{"compound": "Al2Ga3P2As3", "space_group": "Cm", "method": "r²SCAN+D3(BJ)", "remark": "doubtful", "CBM effective mass [m0]": 0.34}
{"compound": "In4Al3Sb7", "space_group": "Cm, monoclinic", "system": "neutral Sb vacancy (site 3 of 7), vs. pure elements, 42 atoms/cell", "method": "MACE-MPA-0 (machine-learned potential)", "formation energy [eV]": 2.2}